Computed values

[ωB97X-D3(BJ)] the gas-phase ligand exchange TaH3Cl2 + SiH4 → TaH4Cl + SiH3Cl: reacting Ta-Cl bond length in reactant 1 = 2.26 angstrom, Mayer bond order (MBO) of the reactive Ta–Cl bond in the first reactant = 1.21, Hirshfeld atomic charge on tantalum in reactant 1 = 0.52 e, length of the reacting Si–H bond in the second reactant = 1.48 angstrom, Mayer bond order of the second reactant's reacting silicon–hydrogen bond = 0.96, charge on the silicon centre in the second reactant by Hirshfeld partitioning = 0.29 e